Relaxed structures from a DFT study of Ti on Ga's site in Ga3AlAs4 (P-43m)

They can include metastable forms and reference structures, such as a clean host or a free molecule. Learned potentials proposed many of the starting structures, and made any amorphous part.

A periodic cell (Al6As24Ga17Ti, charge +1), relaxed in r2SCAN:
48
Lattice="-5.6712 -5.6712 5.6712 -5.6712 5.6712 5.6712 -5.6712 0 -11.3425" pbc="T T T"
As -7.104 1.395 -7.082
Ga -8.484 -2.815 -5.69
Al -5.645 -0.008 -5.659
Ga -8.529 2.854 -5.651
As -9.914 -4.269 -4.254
As -7.079 -1.417 -4.253
As -9.925 1.417 -4.248
As -4.248 1.418 -4.245
Ga -8.474 0.023 -2.852
Ti -11.344 -2.824 -2.827
Ga -2.834 -0.01 -2.837
Ga -11.341 2.845 -2.835
As -9.9 -1.4 -1.392
As -4.25 -1.415 -1.414
As -12.758 1.42 -1.419
As -7.075 1.422 -1.415
As -9.919 4.245 -1.41
Ga -8.474 -2.864 0.026
Al -11.353 0.02 0.017
Al -5.669 -0.005 -0.003
Al -0.026 -0.006 -0.011
Ga -8.497 2.83 0.003
As -12.751 -1.421 1.417
As -7.084 -1.41 1.42
As -9.915 1.419 1.419
As -4.266 1.417 1.42
As -7.088 4.255 1.413
Ga -11.332 -2.833 2.838
Ga -5.673 -2.836 2.83
Ga -8.502 0 2.835
Ga -2.858 -0.03 2.804
Ga -11.325 2.839 2.836
Ga -5.681 2.841 2.833
Ga -14.152 -0.026 2.867
As -7.09 -4.252 4.242
As -9.923 -1.407 4.249
As -4.261 -1.422 4.257
As -12.74 1.419 4.251
As -7.088 1.419 4.25
As -4.262 4.257 4.255
Ga -8.536 -2.865 5.642
Al -11.341 -0.005 5.675
Al -5.658 0.018 5.657
Ga -8.509 2.83 5.663
As -7.109 -1.405 7.066
As -9.929 1.421 7.082
As -7.09 4.243 7.082
Ga -8.534 0.023 8.523

A periodic cell (Al6As24Ga17Ti, charge -1, atomic moments summing to 1.6 μB), relaxed in r2SCAN:
48
Lattice="-5.6712 -5.6712 5.6712 -5.6712 5.6712 5.6712 -5.6712 0 -11.3425" pbc="T T T"
As -7.085 -1.41 -9.922
Ga -8.522 -0.028 -8.471
As -9.94 -1.438 -7.061
As -7.133 1.36 -7.038
Ga -8.482 -2.868 -5.68
Al -5.693 -0.021 -5.655
Ga -8.53 2.802 -5.662
As -9.88 -4.307 -4.3
As -4.244 1.408 -4.264
As -7.09 -1.434 -4.232
As -9.94 1.408 -4.237
Ti -11.343 -2.834 -2.833
Ga -5.678 -2.834 -2.81
Ga -8.488 0.015 -2.814
Ga -2.833 0.002 -2.836
Ga -11.341 2.837 -2.834
As -7.097 -4.262 -1.412
As -9.876 -1.367 -1.368
As -4.25 -1.413 -1.408
As -12.741 1.408 -1.431
As -7.059 1.436 -1.417
As -9.924 4.262 -1.42
Ga -8.492 -2.814 0.012
Al -16.989 -0.018 -0.014
Al -11.314 0.016 0.011
Al -5.663 0.006 0.009
Ga -8.507 2.842 -0.012
As -12.743 -1.437 1.391
As -7.075 -1.409 1.437
As -9.922 1.446 1.436
As -4.238 1.41 1.414
As -7.086 4.257 1.411
Ga -11.329 -2.834 2.812
Ga -14.159 -0.025 2.8
Ga -8.505 0.012 2.834
Ga -5.658 2.837 2.812
Ga -5.681 -2.834 2.858
As -9.936 -1.409 4.233
As -7.085 1.443 4.233
As -4.246 4.24 4.234
As -7.095 -4.262 4.262
Ga -8.518 -2.813 5.655
Al -11.347 0.005 5.664
Al -5.695 0.016 5.662
Ga -8.499 2.842 5.679
As -7.134 -1.368 7.038
As -9.949 1.439 7.085
Ga -8.52 0.017 8.481

A periodic cell (Al6As24Ga17Ti, charge -3), relaxed in r2SCAN:
48
Lattice="-5.6712 -5.6712 5.6712 -5.6712 5.6712 5.6712 -5.6712 0 -11.3425" pbc="T T T"
As -7.08 -1.406 -9.914
Ga -8.515 -0.007 -8.474
As -9.928 -1.429 -7.069
As -7.124 1.409 -7.038
Al -11.326 -5.652 -5.652
Ga -8.467 -2.863 -5.69
Al -5.677 -0.003 -5.673
Ga -8.543 2.83 -5.661
Al -11.347 -0.018 -5.649
As -9.92 -4.208 -4.267
As -7.057 -1.43 -4.264
As -9.936 1.406 -4.232
Ti -11.36 -2.837 -2.798
Ga -5.665 -2.838 -2.815
Ga -8.487 -0.019 -2.833
Ga -2.841 -0.007 -2.831
Ga -11.342 2.824 -2.832
As -9.88 -1.421 -1.396
As -4.259 -1.405 -1.392
As -12.739 1.386 -1.446
As -7.071 1.443 -1.429
As -9.926 4.268 -1.432
Ga -8.47 -2.84 0.006
Al -11.313 -0.012 -0.03
Al -5.675 0.02 0.006
Ga -8.511 2.847 -0.012
As -9.904 -4.261 1.413
As -12.753 -1.417 1.386
As -7.073 -1.408 1.432
As -9.931 1.423 1.418
As -4.26 1.41 1.409
As -7.087 4.26 1.413
Ga -11.335 -2.826 2.804
Ga -14.176 0.013 2.783
Ga -8.507 0.01 2.83
Ga -5.665 2.834 2.827
Ga -5.681 -2.826 2.856
As -9.945 -1.411 4.232
As -7.104 -4.266 4.251
As -12.742 1.395 4.266
As -7.079 1.414 4.256
As -4.28 4.26 4.272
Ga -8.526 -2.829 5.646
Al -11.338 0.008 5.675
Ga -8.495 2.846 5.679
As -7.106 -1.433 7.064
As -9.941 1.444 7.095
Ga -8.513 -0.021 8.478

A periodic cell (Al6As24Ga17Ti, charge -3, atomic moments summing to 1.6 μB), relaxed in r2SCAN:
48
Lattice="-5.6712 -5.6712 5.6712 -5.6712 5.6712 5.6712 -5.6712 0 -11.3425" pbc="T T T"
As -7.076 -1.412 -9.916
Ga -8.529 -0.031 -8.476
As -9.945 -1.441 -7.062
As -7.169 1.345 -7.002
Ga -8.481 -2.877 -5.682
Ga -8.54 2.811 -5.661
Al -5.688 -0.02 -5.647
As -9.889 -4.282 -4.3
As -7.086 -1.443 -4.24
As -9.939 1.407 -4.229
Ti -11.368 -2.899 -2.794
Ga -5.675 -2.839 -2.813
Ga -8.489 0.001 -2.804
Ga -2.838 0.005 -2.837
Ga -11.338 2.814 -2.825
As -9.888 -1.408 -1.395
As -4.261 -1.394 -1.404
As -12.742 1.395 -1.441
As -7.063 1.461 -1.414
As -9.926 4.27 -1.426
Ga -8.484 -2.808 -0.001
Al -16.994 -0.007 -0.013
Al -11.302 0.003 -0.018
Al -5.665 0.026 0.004
Ga -8.512 2.86 -0.006
As -9.916 -4.256 1.402
As -12.733 -1.434 1.381
As -7.067 -1.389 1.433
As -9.924 1.434 1.424
As -4.244 1.406 1.423
As -7.08 4.277 1.41
Ga -11.325 -2.824 2.813
Ga -14.156 -0.01 2.782
Ga -8.497 0.021 2.831
Ga -5.663 2.842 2.817
Ga -5.684 -2.828 2.856
As -9.934 -1.389 4.233
As -7.077 1.435 4.243
As -4.254 4.246 4.242
As -7.1 -4.259 4.262
As -12.764 1.4 4.256
Ga -8.518 -2.802 5.671
Al -11.34 0.015 5.666
Al -5.691 0.002 5.678
Ga -8.494 2.863 5.668
As -7.094 -1.408 7.059
As -9.943 1.455 7.078
Ga -8.511 -0.003 8.455

A periodic cell (Al6As24Ga17Ti, atomic moments summing to 0.9 μB), relaxed in r2SCAN:
48
Lattice="-5.6712 -5.6712 5.6712 -5.6712 5.6712 5.6712 -5.6712 0 -11.3425" pbc="T T T"
As -9.939 -1.44 -7.07
As -7.133 1.376 -7.07
Ga -8.474 -2.848 -5.69
Al -5.662 -0.008 -5.674
Ga -8.527 2.826 -5.659
Al -11.336 5.667 -5.675
As -9.872 -4.289 -4.272
As -7.073 -1.424 -4.256
As -12.753 4.251 -4.257
As -9.929 1.407 -4.248
Ti -11.337 -2.832 -2.832
Ga -8.467 0.018 -2.842
Ga -2.825 -0.01 -2.841
Ga -11.333 2.838 -2.84
As -9.86 -1.389 -1.396
As -4.242 -1.421 -1.418
As -12.74 1.409 -1.432
As -7.057 1.424 -1.422
As -9.912 4.252 -1.423
Ga -8.47 -2.844 0.011
Al -11.324 0.003 -0.002
Al -5.657 -0.004 -0.002
Ga -8.493 2.832 -0.012
As -9.907 -4.263 1.408
As -12.734 -1.438 1.398
As -7.075 -1.412 1.422
As -9.909 1.422 1.414
As -4.244 1.405 1.416
As -7.079 4.247 1.411
Ga -11.319 -2.843 2.821
Ga -5.683 -2.839 2.844
Ga -14.141 -0.032 2.824
Ga -8.496 0.003 2.831
Ga -2.856 -0.042 2.844
Ga -11.327 2.835 2.833
Ga -5.658 2.833 2.824
As -9.925 -1.41 4.236
As -12.743 1.411 4.245
As -7.079 1.424 4.243
As -4.253 4.251 4.249
As -7.091 -4.262 4.257
Ga -8.527 -2.839 5.649
Al -11.339 -0.003 5.667
Al -5.677 0.002 5.669
Ga -8.497 2.831 5.67
As -7.139 -1.391 7.065
As -9.942 1.432 7.083
Ga -8.533 0.024 8.502

A periodic cell (Al12As48Ga35Ti, charge +1), relaxed in r2SCAN:
96
Lattice="5.6712 11.3425 5.6712 5.6712 5.6712 -11.3425 -5.6712 11.3425 -5.6712" pbc="T T T"
Ga 2.859 16.983 -14.149
As 4.25 12.755 -12.76
As 1.412 15.581 -12.754
Ga 2.844 14.175 -11.334
Al 0.01 16.999 -11.331
Ga 2.861 19.822 -11.312
As 4.229 9.931 -9.934
As 1.411 12.758 -9.93
As 7.084 12.765 -9.926
As -1.419 15.59 -9.929
As 4.257 15.598 -9.923
As 1.411 18.424 -9.918
As 4.261 21.271 -9.918
As 7.087 24.095 -9.925
Ti 5.669 8.505 -8.507
Ga 2.809 11.367 -8.477
Ga 0 14.18 -8.503
Ga 5.673 14.184 -8.503
Ga 2.838 17.009 -8.501
Ga 5.672 19.833 -8.505
Ga 2.832 22.678 -8.501
Ga 5.671 25.506 -8.506
As 4.23 7.077 -7.081
As 1.403 9.92 -7.088
As 7.108 9.93 -7.079
As -1.415 12.749 -7.091
As 4.258 12.765 -7.083
As 1.416 15.596 -7.086
As 7.088 15.597 -7.085
As 4.251 18.428 -7.084
As 1.413 21.268 -7.084
As 7.082 21.27 -7.092
As 4.253 24.095 -7.088
Al -0.002 11.343 -5.662
Al 5.66 11.351 -5.658
Ga -2.812 14.201 -5.696
Ga 2.831 14.179 -5.667
Ga 8.499 14.171 -5.674
Al 0.004 17.016 -5.673
Al 5.665 17.007 -5.675
Ga 2.83 19.846 -5.671
Ga 8.479 19.817 -5.7
Al 5.665 22.679 -5.67
Ga 2.834 25.512 -5.676
Ga 2.809 8.528 -5.642
As -1.415 9.915 -4.254
As -4.235 12.747 -4.262
As 1.416 12.756 -4.253
As 7.088 12.755 -4.251
As -1.407 15.594 -4.253
As 4.252 15.597 -4.257
As 9.928 15.583 -4.257
As 1.417 18.427 -4.254
As 7.075 18.427 -4.251
As 4.247 21.269 -4.257
As 1.411 7.077 -4.249
As 4.256 9.928 -4.248
Ga -2.811 17.038 -2.858
Ga 8.48 16.979 -2.86
Ga 2.844 5.672 -2.833
Ga 0.006 8.506 -2.825
Ga 5.671 8.507 -2.829
Ga 2.833 11.345 -2.829
Ga 0.013 14.179 -2.831
Ga 5.66 14.173 -2.842
Ga 2.835 17.011 -2.836
Ga 0.001 19.846 -2.842
Ga 5.654 19.847 -2.839
Ga 2.828 22.682 -2.838
As 1.411 4.254 -1.425
As 4.256 7.088 -1.414
As 1.417 9.926 -1.411
As -1.407 12.759 -1.417
As 4.254 12.757 -1.415
As 1.42 15.598 -1.412
As 7.078 15.587 -1.414
As -1.412 18.432 -1.411
As 4.249 18.427 -1.416
As 1.415 21.263 -1.416
Al 0.011 5.681 -0.011
Ga 2.841 8.509 0
Al 0.005 11.339 0.006
Al 5.669 11.341 -0.001
Ga 2.837 14.176 0
Al 0.002 17.008 -0.001
Al 5.665 17.012 -0.004
Ga 2.831 19.842 0.002
As 4.257 9.925 1.416
As 1.42 12.757 1.416
As 7.086 12.756 1.414
As 4.255 15.595 1.413
Ga 2.833 11.334 2.83
Ga 5.671 14.174 2.825
Ga 2.837 17.007 2.831
As 4.257 12.753 4.245
Al 5.657 11.325 5.659

A periodic cell (Al12As48Ga35Ti, charge -1, atomic moments summing to 1.5 μB), relaxed in r2SCAN:
96
Lattice="5.6712 11.3425 5.6712 5.6712 5.6712 -11.3425 -5.6712 11.3425 -5.6712" pbc="T T T"
Ga 2.833 11.341 -14.176
Ga 0.001 14.188 -14.175
Ga 2.848 22.692 -14.152
As 1.415 15.605 -12.754
As 4.247 18.429 -12.758
Al 5.645 11.349 -11.351
Ga 2.827 8.528 -11.347
Al -0.001 11.345 -11.345
Ga 2.829 14.181 -11.345
Al -0.027 17.002 -11.33
Al 5.663 17.013 -11.348
Ga 2.844 19.874 -11.334
As 4.219 9.964 -9.966
As 7.086 12.747 -9.924
As 1.401 12.775 -9.931
As -1.422 15.583 -9.908
As 4.256 15.594 -9.926
As 1.416 18.428 -9.933
As 7.083 18.421 -9.926
As 4.272 21.271 -9.912
Ga 2.825 5.655 -8.477
Ga 0.008 8.503 -8.51
Ti 5.674 8.505 -8.504
Ga -2.826 11.34 -8.506
Ga 2.824 11.347 -8.534
Ga 0 14.177 -8.506
Ga 5.672 14.167 -8.505
Ga 2.832 17.014 -8.513
Ga 5.672 19.846 -8.506
Ga 2.836 22.688 -8.507
As 1.423 9.921 -7.09
As 4.253 12.748 -7.088
As -1.394 12.751 -7.099
As 1.419 15.596 -7.087
As 7.088 15.592 -7.086
As 4.255 18.423 -7.089
As 9.922 18.423 -7.079
As 1.413 21.267 -7.091
As 7.072 21.267 -7.099
As 4.253 24.105 -7.087
As 4.213 7.043 -7.044
As 7.125 9.97 -7.044
Ga 2.831 2.835 -5.668
Al -0.005 5.669 -5.661
Ga -2.829 8.506 -5.671
Ga 2.82 8.476 -5.661
Al 0.01 11.332 -5.677
Al 5.694 11.353 -5.659
Ga -2.826 14.146 -5.678
Ga 2.838 14.169 -5.677
Ga 8.515 14.179 -5.664
Al -0.008 17 -5.673
Al 5.678 17.014 -5.667
Ga 2.836 19.846 -5.677
As -1.394 9.913 -4.259
As 4.254 9.923 -4.264
As -4.217 12.71 -4.298
As 1.417 12.754 -4.254
As -1.422 15.594 -4.254
As 4.252 15.597 -4.259
As 9.927 15.604 -4.255
As 1.42 18.416 -4.268
As 7.095 18.424 -4.254
As 4.257 21.265 -4.26
As 1.398 7.08 -4.231
As 7.083 12.779 -4.234
Ga -2.827 11.329 -2.86
Ga 0.017 19.846 -2.853
Ga -0.001 2.829 -2.822
Ga 2.826 5.66 -2.827
Ga -0.001 8.505 -2.829
Ga 5.667 8.502 -2.844
Ga 2.836 11.327 -2.84
Ga -0.006 14.173 -2.836
Ga 5.654 14.177 -2.824
Ga 2.837 17.009 -2.834
As 1.413 4.25 -1.403
As -1.422 7.102 -1.427
As 4.252 7.084 -1.416
As 1.416 9.923 -1.41
As 4.244 12.747 -1.412
As 1.414 15.595 -1.414
As 7.062 15.582 -1.407
As 4.257 18.427 -1.417
As -1.393 18.45 -1.42
As 1.425 21.252 -1.436
Ga 2.83 8.495 0.007
Al 5.67 11.338 0.002
Ga 2.832 14.173 0.005
Al 0.003 17.019 0.001
Al 0.025 22.669 -0.012
As 4.254 9.922 1.413
As 7.086 12.754 1.42
As 4.253 15.591 1.422
As 1.418 18.434 1.419
Ga 2.838 11.339 2.839

A periodic cell (Al12As48Ga35Ti, atomic moments summing to 0.8 μB), relaxed in r2SCAN:
96
Lattice="5.6712 11.3425 5.6712 5.6712 5.6712 -11.3425 -5.6712 11.3425 -5.6712" pbc="T T T"
Ga -0.002 14.178 -14.175
As 4.243 12.758 -12.753
As 1.412 15.598 -12.757
Al 5.659 11.342 -11.338
Ga 2.831 14.182 -11.337
Al -0.01 17.013 -11.34
Ga 2.854 19.848 -11.325
As 4.199 9.945 -9.941
As 1.4 12.768 -9.933
As 7.082 12.759 -9.926
As -1.423 15.597 -9.925
As 4.256 15.598 -9.923
As 1.412 18.429 -9.925
As 7.088 18.428 -9.919
As 4.264 21.272 -9.919
Ti 5.666 8.504 -8.504
Ga -2.832 11.344 -8.505
Ga 2.807 11.364 -8.502
Ga -0.003 14.182 -8.51
Ga 5.67 14.177 -8.503
Ga 2.832 17.012 -8.508
Ga 5.67 19.847 -8.505
Ga 2.832 22.682 -8.505
Ga 8.503 22.679 -8.505
As 4.197 7.061 -7.069
As 1.405 9.923 -7.085
As 7.135 9.947 -7.072
As -1.403 12.756 -7.094
As 4.253 12.759 -7.085
As 1.41 15.599 -7.089
As 7.085 15.595 -7.084
As 4.252 18.428 -7.091
As 1.411 21.267 -7.087
As 7.074 21.269 -7.088
As 4.245 24.106 -7.088
Ga -2.832 8.508 -5.668
Ga 2.811 8.506 -5.65
Al -5.668 11.341 -5.669
Al 0.001 11.341 -5.666
Al 5.676 11.34 -5.672
Ga -2.813 14.179 -5.687
Ga 2.829 14.177 -5.674
Ga 8.508 14.178 -5.669
Al 0.001 17.017 -5.67
Al 5.662 17.008 -5.674
Ga 2.833 19.848 -5.675
Ga 8.483 19.84 -5.686
Al 5.659 22.687 -5.673
As 4.253 9.927 -4.256
As -4.207 12.738 -4.272
As 1.417 12.757 -4.253
As 7.086 12.757 -4.254
As -1.407 15.6 -4.255
As 4.25 15.592 -4.256
As 9.925 15.597 -4.252
As 1.418 18.432 -4.254
As 7.072 18.423 -4.256
As 4.25 21.267 -4.258
As 1.402 7.079 -4.241
As -1.404 9.915 -4.249
Ga -0.002 2.834 -2.829
Ga 2.831 5.668 -2.829
Ga -0.003 8.497 -2.823
Ga 5.667 8.506 -2.837
Ga -2.813 11.326 -2.829
Ga 2.831 11.335 -2.833
Ga 0.005 14.178 -2.833
Ga 5.66 14.168 -2.838
Ga -2.813 17.036 -2.838
Ga 2.834 17.01 -2.836
Ga 8.475 16.985 -2.835
Ga 5.662 19.847 -2.837
Ga 0.009 19.854 -2.834
As 1.411 4.255 -1.409
As 4.253 7.087 -1.416
As 1.415 9.918 -1.411
As -1.405 12.757 -1.41
As 4.247 12.754 -1.417
As 1.417 15.598 -1.413
As 7.062 15.584 -1.409
As -1.401 18.441 -1.41
As 4.249 18.426 -1.416
As 1.42 21.272 -1.414
Ga 2.837 8.503 0.006
Al 0.005 11.338 0.005
Al 5.668 11.342 -0.001
Ga 2.832 14.173 0.002
Ga 8.496 14.175 0.004
Al 0.008 17.016 0.005
Al 5.658 17.011 0.007
As 4.259 9.925 1.418
As 7.081 12.754 1.422
As 4.249 15.59 1.421
As 1.42 18.435 1.422
Ga 2.836 11.335 2.837
As 4.253 12.753 4.255

A periodic cell (Al6As24Ga17Ti, charge +1), relaxed in HSE06:
48
Lattice="-5.6712 -5.6712 5.6712 -5.6712 5.6712 5.6712 -5.6712 0 -11.3425" pbc="T T T"
As -7.098 1.409 -7.087
Ga -8.484 -2.813 -5.692
Al -5.648 -0.003 -5.664
Ga -8.527 2.858 -5.65
As -7.076 -1.417 -4.256
As -9.929 1.417 -4.254
As -9.922 -4.253 -4.248
As -4.249 1.415 -4.248
Ga -8.475 0.024 -2.862
Ti -11.345 -2.819 -2.827
Ga -2.832 -0.011 -2.837
Ga -11.34 2.844 -2.836
As -9.905 -1.402 -1.406
As -4.247 -1.421 -1.414
As -12.751 1.421 -1.416
As -7.078 1.416 -1.414
As -9.923 4.249 -1.411
Ga -8.481 -2.861 0.023
Al -11.35 0.016 0.015
Al -5.665 -0.006 -0.006
Al -0.02 -0.002 -0.005
Ga -8.503 2.827 0
As -12.749 -1.418 1.419
As -7.081 -1.412 1.415
As -9.917 1.414 1.422
As -4.26 1.417 1.416
As -7.088 4.249 1.413
Ga -11.335 -2.837 2.838
Ga -5.673 -2.838 2.832
Ga -8.504 -0.009 2.835
Ga -2.852 -0.022 2.808
Ga -11.329 2.836 2.837
Ga -5.678 2.835 2.833
Ga -14.16 -0.02 2.862
As -7.087 -4.257 4.247
As -7.09 1.415 4.249
As -9.929 -1.411 4.255
As -4.261 -1.42 4.256
As -12.748 1.417 4.253
As -4.264 4.255 4.257
Ga -8.527 -2.861 5.645
Al -11.346 -0.004 5.676
Al -5.66 0.015 5.657
Ga -8.506 2.827 5.669
As -7.103 -1.406 7.079
As -9.929 1.415 7.085
As -7.087 4.249 7.082
Ga -8.531 0.024 8.533

A periodic cell (Al6As24Ga17Ti, net moment 1 μB), relaxed in HSE06:
48
Lattice="-5.6712 -5.6712 5.6712 -5.6712 5.6712 5.6712 -5.6712 0 -11.3425" pbc="T T T"
As -9.939 -1.44 -7.07
As -7.133 1.376 -7.07
Ga -8.474 -2.848 -5.69
Al -5.662 -0.008 -5.674
Ga -8.527 2.826 -5.659
Al -11.336 5.667 -5.675
As -9.872 -4.289 -4.272
As -7.073 -1.424 -4.256
As -12.753 4.251 -4.257
As -9.929 1.407 -4.248
Ti -11.337 -2.832 -2.832
Ga -8.467 0.018 -2.842
Ga -2.825 -0.01 -2.841
Ga -11.333 2.838 -2.84
As -9.86 -1.389 -1.396
As -4.242 -1.421 -1.418
As -12.74 1.409 -1.432
As -7.057 1.424 -1.422
As -9.912 4.252 -1.423
Ga -8.47 -2.844 0.011
Al -11.324 0.003 -0.002
Al -5.657 -0.004 -0.002
Ga -8.493 2.832 -0.012
As -9.907 -4.263 1.408
As -12.734 -1.438 1.398
As -7.075 -1.412 1.422
As -9.909 1.422 1.414
As -4.244 1.405 1.416
As -7.079 4.247 1.411
Ga -11.319 -2.843 2.821
Ga -5.683 -2.839 2.844
Ga -14.141 -0.032 2.824
Ga -8.496 0.003 2.831
Ga -2.856 -0.042 2.844
Ga -11.327 2.835 2.833
Ga -5.658 2.833 2.824
As -9.925 -1.41 4.236
As -12.743 1.411 4.245
As -7.079 1.424 4.243
As -4.253 4.251 4.249
As -7.091 -4.262 4.257
Ga -8.527 -2.839 5.649
Al -11.339 -0.003 5.667
Al -5.677 0.002 5.669
Ga -8.497 2.831 5.67
As -7.139 -1.391 7.065
As -9.942 1.432 7.083
Ga -8.533 0.024 8.502

A periodic cell (Al6As24Ga17Ti, charge -1, net moment 2 μB), relaxed in HSE06:
48
Lattice="-5.6712 -5.6712 5.6712 -5.6712 5.6712 5.6712 -5.6712 0 -11.3425" pbc="T T T"
As -7.085 -1.412 -9.923
Ga -8.521 -0.026 -8.471
As -9.941 -1.439 -7.065
As -7.133 1.348 -7.034
Ga -8.491 -2.87 -5.673
Al -5.695 -0.024 -5.652
Ga -8.519 2.801 -5.669
As -9.881 -4.316 -4.303
As -4.24 1.405 -4.268
As -7.088 -1.439 -4.229
As -9.933 1.413 -4.241
Ti -11.344 -2.83 -2.832
Ga -5.677 -2.833 -2.802
Ga -8.49 0.012 -2.813
Ga -2.833 -0.001 -2.836
Ga -11.34 2.834 -2.835
As -9.871 -1.359 -1.359
As -4.253 -1.407 -1.4
As -12.746 1.413 -1.431
As -7.062 1.443 -1.423
As -9.924 4.261 -1.418
Ga -8.491 -2.809 0.012
Al -16.986 -0.022 -0.015
Al -11.318 0.016 0.008
Al -5.671 0.012 0.008
Ga -8.512 2.837 -0.007
As -12.739 -1.439 1.395
As -7.074 -1.407 1.44
As -9.934 1.442 1.438
As -4.237 1.407 1.41
As -7.084 4.263 1.4
Ga -11.322 -2.835 2.809
Ga -14.161 -0.024 2.799
Ga -8.504 0.017 2.835
Ga -5.66 2.838 2.802
Ga -5.686 -2.835 2.862
As -9.937 -1.406 4.232
As -7.074 1.444 4.233
As -4.251 4.233 4.231
As -7.097 -4.267 4.267
As -12.771 1.407 4.26
Ga -8.518 -2.808 5.656
Al -11.34 0.013 5.665
Al -5.691 0.017 5.663
Ga -8.498 2.838 5.677
As -7.138 -1.359 7.029
As -9.945 1.442 7.095
Ga -8.518 0.011 8.483

A periodic cell (Al6As24Ga17Ti, charge -3), relaxed in HSE06:
48
Lattice="-5.6712 -5.6712 5.6712 -5.6712 5.6712 5.6712 -5.6712 0 -11.3425" pbc="T T T"
As -7.068 -1.398 -9.908
Ga -8.526 -0.029 -8.472
As -9.937 -1.437 -7.061
As -7.145 1.39 -7.043
Ga -8.477 -2.882 -5.699
Al -5.696 -0.007 -5.682
Ga -8.541 2.814 -5.662
As -9.921 -4.228 -4.284
As -7.075 -1.447 -4.251
As -4.252 1.395 -4.268
As -9.951 1.403 -4.242
Ti -11.328 -2.832 -2.765
Ga -8.483 0.017 -2.824
Ga -2.835 -0.005 -2.833
Ga -11.333 2.821 -2.819
As -9.838 -1.399 -1.365
As -4.265 -1.393 -1.401
As -12.738 1.376 -1.45
As -7.056 1.452 -1.419
As -9.912 4.266 -1.428
Ga -8.474 -2.857 0.02
Al -16.997 0.006 -0.002
Al -11.303 0.004 -0.025
Al -5.662 0.026 0.018
Ga -8.513 2.828 -0.01
As -12.738 -1.424 1.377
As -7.074 -1.399 1.427
As -9.935 1.43 1.424
As -4.237 1.412 1.413
As -7.089 4.258 1.408
Ga -11.331 -2.837 2.798
Ga -14.174 0.018 2.77
Ga -8.503 0.013 2.831
Ga -5.662 2.843 2.819
Ga -5.683 -2.816 2.852
Ga -11.342 2.821 2.861
As -9.964 -1.39 4.218
As -7.103 -4.258 4.256
As -12.759 1.394 4.262
As -7.084 1.425 4.251
As -4.27 4.246 4.265
Ga -8.534 -2.79 5.639
Al -11.339 0.009 5.682
Al -5.699 -0.026 5.683
Ga -8.492 2.879 5.676
As -7.106 -1.435 7.077
As -9.932 1.445 7.088
Ga -8.519 -0.031 8.475

A periodic cell (Al6As24Ga17Ti, charge -3, net moment 2 μB), relaxed in HSE06:
48
Lattice="-5.6712 -5.6712 5.6712 -5.6712 5.6712 5.6712 -5.6712 0 -11.3425" pbc="T T T"
As -7.078 -1.405 -9.907
Ga -8.531 -0.027 -8.479
As -9.931 -1.435 -7.056
As -7.15 1.35 -7.026
Ga -8.481 -2.892 -5.683
Al -5.688 -0.011 -5.658
Ga -8.538 2.786 -5.665
As -9.899 -4.297 -4.31
As -7.079 -1.453 -4.245
As -9.943 1.394 -4.23
Ti -11.333 -2.837 -2.796
Ga -5.676 -2.848 -2.806
Ga -8.476 0.014 -2.813
Ga -2.84 -0.007 -2.834
Ga -11.336 2.811 -2.823
As -4.267 -1.394 -1.401
As -12.741 1.385 -1.437
As -7.059 1.457 -1.418
As -9.924 4.264 -1.432
As -9.848 -1.37 -1.348
Ga -8.476 -2.825 0.015
Al -11.304 0.022 0.001
Al -5.67 0.015 0.013
Ga -8.514 2.844 -0.011
As -9.916 -4.257 1.403
As -12.742 -1.441 1.37
As -7.063 -1.398 1.445
As -9.923 1.444 1.433
As -4.247 1.405 1.409
As -7.085 4.271 1.411
Ga -11.33 -2.83 2.802
Ga -14.157 0 2.78
Ga -8.494 0.015 2.837
Ga -5.661 2.849 2.812
Ga -5.674 -2.813 2.862
As -7.1 -4.262 4.25
As -9.944 -1.392 4.223
As -7.084 1.443 4.243
As -12.767 1.398 4.265
As -4.258 4.24 4.252
Ga -8.529 -2.796 5.646
Al -11.334 0.004 5.676
Al -5.702 -0.004 5.664
Ga -8.495 2.882 5.673
Al -5.668 5.655 5.653
As -7.13 -1.39 7.04
As -9.941 1.451 7.08
Ga -8.528 -0.013 8.468

A periodic cell (Al6As24Ga17Ti, charge -3, net moment 4 μB), relaxed in HSE06:
48
Lattice="-5.6712 -5.6712 5.6712 -5.6712 5.6712 5.6712 -5.6712 0 -11.3425" pbc="T T T"
As -7.076 -1.403 -9.917
Ga -8.535 -0.037 -8.474
As -9.95 -1.443 -7.06
As -7.166 1.341 -7.011
Ga -8.482 -2.876 -5.684
Ga -8.534 2.802 -5.658
Al -5.693 -0.018 -5.648
As -9.879 -4.302 -4.311
As -7.087 -1.445 -4.237
As -9.948 1.404 -4.23
Ti -11.353 -2.876 -2.803
Ga -5.675 -2.844 -2.814
Ga -8.487 0.008 -2.809
Ga -2.837 0 -2.839
Ga -11.342 2.821 -2.825
As -9.866 -1.386 -1.371
As -4.261 -1.399 -1.41
As -12.74 1.394 -1.436
As -7.059 1.45 -1.413
As -9.928 4.273 -1.424
Ga -8.479 -2.812 0.01
Al -11.301 0.01 -0.008
Al -5.66 0.022 0.006
Ga -8.509 2.857 -0.013
As -9.918 -4.259 1.404
As -12.732 -1.436 1.38
As -7.063 -1.39 1.434
As -9.917 1.441 1.426
As -4.239 1.41 1.419
As -7.08 4.266 1.413
Ga -11.327 -2.83 2.812
Ga -14.152 -0.015 2.787
Ga -8.497 0.022 2.833
Ga -5.66 2.838 2.82
Ga -5.685 -2.831 2.856
As -9.943 -1.388 4.229
As -7.085 1.442 4.246
As -4.246 4.238 4.243
As -7.101 -4.262 4.261
As -12.764 1.402 4.259
Ga -8.524 -2.798 5.657
Al -11.344 0.011 5.67
Al -5.697 0.003 5.673
Ga -8.496 2.87 5.673
As -7.121 -1.389 7.047
As -9.946 1.453 7.074
Ga -8.52 0.003 8.463
Al -11.321 -0.013 11.321
